{"formula": "La6MoS12", "sg": "R-3", "xc": "HSE06 hybrid DFT", "mean atomic volume [A^3/atom]": 26.4}
{"formula": "tetragonal PbTiO3", "sg": "P4mm", "case": "+2% biaxial strain in the (110) plane, other dimensions held", "xc": "HSE06 hybrid DFT", "theoretical lowest direct bandgap [eV]": 4.076}
{"formula": "YGaH6", "sg": "R-3m, no. 166", "xc": "rVV10", "remark": "without LO-TO splitting", "highest phonon wavenumber at q = 0 (without LO–TO splitting) [1/cm]": 1563}
{"formula": "PdSn4", "sg": "Ccce, no. 68", "case": "on the lattice of AuSn4", "xc": "r2SCAN meta-GGA", "theoretical energy gap [eV]": 0.00}